Computed values

Calculations on an O vacancy holding one H (charge 0; as H on metal; the missing O was bonded to 2 Ga and 2 Zn; nearest metals Zn at 1.7 Å, Zn at 2.0 Å, Ga at 2.2 Å, Ga at 2.4 Å and Zn at 3.4 Å) in InGaZnO4 in the amorphous state with HSE06 (remark: not checked against measurements; a learned potential made the glass) yield a relative energy E_rel (zero at the mean of the two neighboring charge states, positive for a never-stable form) of 1.56 eV. Calculations on TS1 in water for H3PO4, accompanied by H3O⁺, cleaving the Si-N bond of Si(NHSiH3)2(NH2)-NH2 (cluster model for silicon nitride) (3 further explicit waters, etchant at 1 mol/L, its parts already together, associative path; at this point: Si-O forms) with B3LYP-D4/C-PCM yield a Si-N bond distance (bond to the leaving group) of 1.839 Å, an abs(ν_imag) of 47 cm-1, a silicon–oxygen separation along the forming bond of 2.710 Å and an angle between the forming bond and the leaving-group bond of 164 deg. Calculations on a Cl atom (bonded to Si, and to Hf of the surface) of intact adsorbed SiMe3Cl on HfO2 (amorphous, 6.7 surface F per nm²) (coverage 0.84 per nm²) with HSE06 ΔSCF on r2SCAN+rVV10 geometries (remark: its lab check passed, but had no case like this; one small patch, and a learned potential made the glass; the surface is metastable, as it has a lower form) yield a Cl 2p3/2 binding energy (referenced to the vacuum level of the adsorbate-free surface, calibrated to one measured line) of 205.78 eV. Calculations on the etch step (*Ge)(*Si)(*SiH)GeH + H2O(g) → (*Ge)(*Si)GeH(OH) + *SiH2 (H2O breaking the Ge-Si dimer bond) on Si0.5Ge0.5(100)-(2×1):H (one H per dimer atom) (at the Ge that starts bonded to H at 1.54, Si at 2.40, Si at 2.46 and Ge at 2.44 Å, whose 2.46 Å bond breaks, 1.22 nm² cell) with RPBE//r2SCAN+rVV10 (remark: not checked against measurements; one random arrangement of the alloy) yield a binding energy of the reactant to the surface (negative if bound) of 0.13 eV and a product energy relative to the separated reactants of 0.33 eV. Calculations on the N_O-B_Mg complex in rock-salt magnesium monoxide (charge -1, spin 1/2, about Cs symmetry) with HSE06 (remark: this charge is never the stable one) yield a total net spin on boron atoms of 0.67 electrons, a total net spin on magnesium atoms of 0.04 electrons, a total net spin on nitrogen atoms of 0.05 electrons and a total net spin on oxygen atoms of 0.24 electrons. Calculations on wurtzite-structure Al0.75Sc0.25N with 6.25% cation-site occupancy by hafnium and 2.08% charge-compensating metal-site vacancies ((0001) film at +2% biaxial strain, one quasi-random Al32Sc12Hf3N48 cell, lowest unconstrained path found for polarization reversal in 48 formula units) with r2SCAN (remark: not checked against measurements) yield a barrier height for polarization switching of 38.0 meV per formula unit. With LAK on r2SCAN geometries, we obtain for a Zn atom (bonded to 4 O; 3.79 Å from the defect) at an O vacancy (charge +2; the missing O was bonded to 4 Zn; nearest metals Zn at 2.2 Å, Zn at 2.4 Å, Zn at 2.5 Å, Zn at 2.8 Å and Zn at 3.5 Å) in indium zinc oxide (amorphous, 1 In per 3 Zn) (remark: such values missed their lab check; a learned potential made the glass) a ⁶⁷Zn quadrupole coupling constant (C_Q) of 24.6 MHz. With LAK on r2SCAN geometries, we obtain for an O atom (bonded to 2 In and 1 Ga; 2.82 Å from the defect) at an O vacancy (charge 0; the missing O was bonded to 1 In and 3 Ga; nearest metals Ga at 1.6 Å, Ga at 1.7 Å, Ga at 2.3 Å, In at 2.7 Å and Ga at 3.2 Å) in indium gallium oxide (amorphous, 1 In per 2 Ga) (remark: such values missed their lab check; a learned potential made the glass) a C_Q(¹⁷O) of 4.80 MHz. With HSE06, we obtain for the In_Ga-Fe_Ga complex in hexagonal gallium mononitride (charge 0, spin 5/2, about Cs symmetry, nucleus: In with 4 N at 2.10 to 2.11 Å, part of the defect, 3.21 Å from the atom with the most spin) (remark: the isotropic part lacks core polarization) a Fermi contact hyperfine parameter a of ¹¹⁵In of 6.72 MHz and an axial component of the ¹¹⁵In hyperfine tensor, (A∥ − a_iso)/2 of 1.53 MHz. With DD-r2SCAN, we obtain for Au_Zn in zinc-blende ZnSe (F-43m) (net spin 1 μB at charge 0 and 0 μB at charge -1) (remark: such barriers missed their lab check, and real ones can be far lower) a ΔE_b for h⁺ capture (Marcus), initial charge state -1 of 0.47 eV. With HSE06 on r2SCAN geometries, we obtain for Ni_i at the 90° Si-core Shockley partial in the basal plane of carborundum (P63mc) (4H polytype, Burgers vector 1/3⟨1-100⟩, line along ⟨11-20⟩, glide plane (0001), core structure: glide set, with the single-period reconstruction, one defect per 12.3 Å of line) (remark: the same calculation in r2SCAN missed its lab check in Si; the clean core has a lower form, which was corrected for) a segregation energy to the dislocation for charge state 0, sign chosen so that positive means attraction of 1.62 eV and a segregation energy to the dislocation for charge state +1, sign chosen so that positive means attraction of 2.17 eV. With r2SCAN ΔSCF on r2SCAN+rVV10 geometries, we obtain for a C atom (bonded to N and 3 C; C-N 1.47 Å, C-C 1.53 Å) of intact adsorbed Mo(NtBu)2(NMe2)2 on bare Ru(0001) slab (coverage 0.63 per nm²) (remark: not checked against measurements; partly dissociated, with a bond stretched by over 18%) a core-level C 1s binding-energy shift (relative to C bonded to N and 3 C in gaseous Mo(NtBu)2(NMe2)2, after adding the adsorbate-free surface's work function) of 0.07 eV, an initial-state part of the C 1s shift (relative to C bonded to N and 3 C in gaseous Mo(NtBu)2(NMe2)2, after adding the adsorbate-free surface's work function) of 1.92 eV and a final-state (screening) part of the C 1s shift (relative to C bonded to N and 3 C in gaseous Mo(NtBu)2(NMe2)2, after adding the adsorbate-free surface's work function) of -1.85 eV. With r2SCAN+rVV10//rev-vdW-DF2, we obtain for the reaction Ta(CH3OH)N* → TaN* + CH3OH* on N-terminated ε-TaN(10-11) (remark: the same calculation in rev-vdW-DF2 missed its lab check) an activation energy from the adsorbed reactant of 0.99 eV. With r2SCAN, we obtain for a missing In atom near the HfO2/InAs(001) interface, In-terminated on the InAs side (6.7 Å into the InAs from interface 2, the lower cation-terminated (001) face of InAs against HfO2, at a site bonded to 4 As) (remark: one site in one model; the defect moves or rebonds away from this site; the same calculation in HSE06 missed its lab check) a defect effective U parameter centered on charge state +2 of -0.84 eV and a defect effective U parameter centered on charge state +1 of 1.09 eV. Calculations on the gas-phase dissociation MgH(NEt2) → Mg(NEt2) + H with r2SCAN-D4//ωB97X-D3(BJ) (remark: not checked against measurements) yield a BDE(0 K) of 2.87 eV. Calculations on Pt_Ta in B-ditantalum pentoxide with HSE06 (remark: a charge may not be stable; a further charge may be stable) yield a lowest stable charge state q of -5 e. With DD-r2SCAN, we obtain for Cr_B in zinc-blende boron nitride (net spin 3 μB at charge 0 and 4 μB at charge -1) (remark: the carrier changes its orbital on the way; from an extrapolated curve; such barriers missed their lab check, and real ones can be far lower) a classical barrier to electron trapping by the defect in charge state 0, from configuration-coordinate curves of 0.77 eV. Calculations on Ge(GeH3)2(OH)-GeH3 as a germanium cluster model, Ge-Ge bond oxidized by H2O2(aq) with F⁻(aq) (3 further explicit waters, etchant at 1 mol/L, its parts already together, multistep oxidation) with r2SCAN-D4/SMD//B3LYP-D4 (remark: this method missed its lab check; the change with temperature is unreliable; ωB97M-V's barriers for Ge and SiGe are far above those from measured etch rates) yield a per-bond log10 TST rate (rate in s⁻¹) for 1 M preassociated etchant at T = 80 °C of -1.2. Calculations on an isolated slab with 6 metal-atom layers built from bulk P21/c ZrO2 in the (-111) orientation (with 2 H2O taken up on each face, doped with 2 N for O and 1 O vacancy per 44 Å² cell, dopants in the outermost cation layer) with r2SCAN+rVV10 (remark: not checked against measurements; sensitive to the arrangement of H) yield a doping-induced change in the vacuum level difference (dopant-side surface minus opposite surface) of -0.83 eV. With r2SCAN, we obtain for Pt_Au in gold dialuminide (Fm-3m) (remark: not checked against measurements) a Pt impurity formation energy, referenced to bulk Pt and bulk Au of -1.58 eV. With r2SCAN+rVV10, we obtain for monoclinic (P21/c) Hf0.25Zr0.75O2 with Ti on 3.12% of the cation sites (stress-free, one quasi-random Zr24Hf7TiO64 cell) a monoclinic angle β of 99.2 deg and a volume per cation of 34.69 Å³. Calculations on Cd migration by the vacancy mechanism in WC (P-6m2) (on W's site, paired with a vacancy of W) with RPBE on r2SCAN geometries (remark: the same calculation in r2SCAN missed its lab check) yield an activation energy of diffusion at a fixed vacancy concentration of 3.18 eV. With r2SCAN+rVV10, we obtain for the reaction O-GaCl2* + H2O → O-GaCl(OH)* + HCl (co-reactant's ligand exchange; following O-H* + GaCl3 → O-GaCl2* + HCl; the grafted Ga is bonded to one O and one OH of the surface) on α-cristobalite SiO2(101) with 4.9 single silanols per nm² (1.63 nm² cell) a ZPE(TS) − ZPE(adsorbed reactants) of -0.02 eV, a vibrational zero-point contribution to the saddle-point energy relative to the reactants at infinite separation of 0.06 eV, a change in zero-point energy upon adsorption, before any reaction of 0.08 eV and a vibrational zero-point energy of the separated products relative to the separated reactants of -0.06 eV. With r2SCAN, we obtain for cleavage through a sheet of Te on N sites in the (10-10) plane of AlN (P63mc) (wurtzite structure, 1.62 Te per nm² or 1 per 4 primitive cells of the plane, neutral cell, cut between atomic planes 1.79 Å apart, with Al and N outermost on both sides) (remark: not checked against measurements) a change in rigid work of separation per Te atom relative to the pure crystal of -4.99 eV, a maximum traction under rigid separation of 38.0 GPa and a relative change in peak traction with respect to the pure crystal of -14.7 %. With harmonic transition-state theory on RPBE//rev-vdW-DF2, we obtain for CoH(PF3)4* → Co(PF3)4* + H* on Co/Si-terminated CoSi(100) with 10.2 H/nm² preadsorbed (1.56 nm² cell) (remark: the barrier may be too high, as the path starts above the reactants' lowest state; no saddle, and the path may rise further; may be too fast, as any rise to the separated fragments isn't counted; the reactant is unbound in this method, so this means little) a log10(k_1/s⁻¹), forward step, T = 200 °C of 0.2, a log10(k_1/s⁻¹), forward step, T = 300 °C of 2.3 and a log10(k_1/s⁻¹), forward step, T = 400 °C of 3.7. With harmonic transition-state theory on RPBE//rev-vdW-DF2, we obtain for the reaction Ir(Me-amd)(CO)2* → Ir(CO)2* + Me-amd* on Ir(111) precovered with 7.4 O per nm² (1.61 nm² cell, Me-amd: N,N'-dimethylacetamidinate) (remark: DFT didn't follow the whole path; may be too fast, as any rise to the separated fragments isn't counted) a common logarithm of the reaction probability per surface collision from the gas phase at 300 °C, layer blocking not included of -20.7. With r2SCAN-D4/SMD//B3LYP-D4, we obtain for scission of the silicon–oxygen bond of Si(OH)3-OC2H5, a cluster model of deposited SiO2, by HF in water (3 further explicit waters, etchant at 1 mol/L, associative path) (remark: this method missed its lab check; the change with temperature is unreliable) a log10(k_Eyring/s⁻¹) per bond at 80 °C with 1 mol/L etchant of 2.6. Calculations on a Ga atom (bonded to 4 O; 3.89 Å from the defect) at interstitial H (charge +1; as a hydroxyl; nearest metals Zn at 2.5 Å, Ga at 2.6 Å, In at 2.6 Å, In at 2.7 Å and In at 2.7 Å) in amorphous In-Ga-Zn oxide (In:Ga:Zn = 2:3:1) with r2SCAN (remark: such values missed their lab check; a learned potential made the glass; the sign means little, as η is near 1) yield a gallium-71 quadrupolar coupling C_Q of 17.9 MHz and an EFG tensor asymmetry of 0.91. Calculations on Mn substituting for Mo at the coincidence interface of tetragonal MoSi2(110) with O-terminated α-quartz SiO2(0001) (one solute atom per 1.59 nm², matched at 9:7 surface cells, rotated by 19°, SiO2 strained by 4.4% and 4%) with r2SCAN (remark: not checked against measurements; an idealized interface, with no sites tried inside the SiO2; the partner has distorted) yield a ΔE_seg for the lowest-energy segregation site, bulk MoSi2 substitutional reference (negative = attractive) of -2.01 eV. With LDA, we obtain for wurtzite GaN with Zn on 16.7% of the cation sites and Sn on 16.7% of the cation sites (stress-free, one quasi-random Ga32Zn8Sn8N48 cell, lowest unconstrained path found for polarization reversal in 48 formula units) (remark: not checked against measurements) a barrier height for polarization switching of 100.9 meV per formula unit. With r2SCAN+rVV10, we obtain for the etch step (*N)2SiF2 + CHF3(g) → (*N)SiF3 + *N(CHF2) (CHF3 breaking the Si-N back bond; once the site has reacted with 1 HF; the site also has a dative bond to *NH2) on β-Si3N4(0001) with F and NH coverages of 6.0 and 6.0 nm⁻² (1.50 nm² cell) a change in zero-point energy from the adsorbed reactant to the transition state of -0.05 eV, a transition-state ZPVE relative to that of the separated reactants of -0.02 eV, a ΔE_ZPE of adsorption into the pre-reaction state of 0.03 eV and a ΔZPE_rxn (separated reactants → product) of 0.05 eV. Calculations on Au in solid solution in columbium carbide (Fm-3m) (rich limits set by the pure elements or spontaneous vacancies, ignoring other compounds) with optB86b-vdW on r2SCAN geometries (remark: not checked against measurements; this route is in doubt) yield a Q_int (equilibrium, Nb-rich, from the most stable site) of 8.21 eV and a Q_int (equilibrium, C-rich, from the most stable site) of 8.08 eV.